crystal & symmetry & theory & remark & highest Γ-point phonon frequency [1/cm] \\
\hline
SmNb17O44 & I-4 & DFT-r2SCAN & without LO-TO splitting & 1001 \\